DFT results

Formula  Space group  System  Theory  Remark  CBM depth below vacuum [eV]
monoclinic Tm$_{2}$OS$_{2}$  P2$_{1}$/c  (100) surface plane, S-terminated, with Tm beneath, from the bulk band edges  HSE06  4f levels left out  2.07